First-principles data

a-InGaZnO₄ model prepared by cooling at 270 K/ps, O atom (neighbours Ga at 1.77 Å (which has 4 O), Ga at 1.79 Å (4 O); 2.89 Å from the defect) at an O vacancy holding one H (charge -1; as H on metal; the missing O was bonded to 2 In and 2 Ga; nearest metals Ga at 1.8 Å, Ga at 2.3 Å, In at 2.5 Å, Zn at 3.4 Å and In at 3.5 Å) by DFT-r2SCAN (remark: such values missed their lab check; a learned potential made the glass; the structure isn't a minimum in HSE06; it may ionize in a larger cell; metals trap two of the electrons, and in HSE06 such forms are almost never as stable as charge +1; includes a lasting rearrangement of the glass) -> quadrupole coupling C_Q of ¹⁷O -5.92 MHz, field-gradient asymmetry η 0.32
α-quartz SiO2(0001) with 9.7 geminal silanols per nm², then modified (added HCl: 0.7 per nm²), recoil ejection of HCl from the surface, kick along the outward normal to the group HCl as a whole, which has no covalent bonds to the surface and whose Cl is outermost, 1.44 nm² cell at 0 K, one trajectory after a recoil of 0.4004 eV by r2SCAN molecular dynamics -> kinetic energy of the HCl along the normal (at 37.3 fs) 0.29 eV, kinetic energy of the HCl along the normal (at 83.8 fs) 0.15 eV, kinetic energy of the HCl along the normal (at 157.3 fs) 0.06 eV